crystal; case; method; remark; result
dissociation of adsorbed H2 into 2 H adatoms on Rh(111) with CH2CHCH2 preadsorbed at 3.0 nm⁻²; simulation cell of 1.01 nm² in the surface plane; harmonic transition-state theory on optB88-vdW//rev-vdW-DF2; "the same calculation in rev-vdW-DF2 missed its lab check on clean surfaces' barriers; an adsorbed state may be short-lived; it may split as it lands"; "log10 of the forward rate constant in s⁻¹ at 200 °C 12.8; log10 of the forward rate constant in s⁻¹ at 300 °C 12.8; log10 of the forward rate constant in s⁻¹ at 400 °C 12.8"
reaction Ru(Me-amd)2(CO)2* → Ru(Me-amd)(CO)2* + Me-amd* on Ru(0001); Me-amd: N,N'-dimethylacetamidinate; harmonic transition-state theory on r²SCAN+rVV10//rev-vdW-DF2; "the same calculation in rev-vdW-DF2 missed its lab check on barriers; DFT didn't follow the whole path"; "log10 of the forward rate constant in s⁻¹ at 200 °C 11.6; log10 of the forward rate constant in s⁻¹ at 300 °C 11.9; log10 of the forward rate constant in s⁻¹ at 400 °C 12.1; 300 °C reverse rate constant per site at unit coverages, log10(k/s⁻¹) -3.8; log10 of the reaction probability per incident gas molecule at 300 °C 0.0"
MoO2Br2 + Al → MoO2Br + AlBr reaction with all species adsorbed on Mo(321); -; harmonic transition-state theory on RPBE//rev-vdW-DF2; the barrier may be too low, as DFT didn't follow the whole path; "log10 of the forward reaction rate per site in s⁻¹ at unit coverages and 200 °C 6.8; log10 of the forward reaction rate per site in s⁻¹ at unit coverages and 300 °C 7.9; log10 of the forward reaction rate per site in s⁻¹ at unit coverages and 400 °C 8.6; 300 °C reverse rate constant per site at unit coverages, log10(k/s⁻¹) 5.7"
the reaction N2H4* → NH2NH* + H* on Ir(111) precovered with 7.8 NH per nm²; 1.03 nm² cell; harmonic transition-state theory on optB88-vdW//rev-vdW-DF2; "the same calculation in rev-vdW-DF2 missed its lab check on clean surfaces' barriers; the layer rearranges into a higher form than its reference, and a lower one may exist"; "log10 of the forward rate constant in s⁻¹ at 200 °C 5.0; log10 of the forward rate constant in s⁻¹ at 300 °C 6.3; log10 of the forward rate constant in s⁻¹ at 400 °C 7.3; 300 °C reverse rate constant per site at unit coverages, log10(k/s⁻¹) 6.2"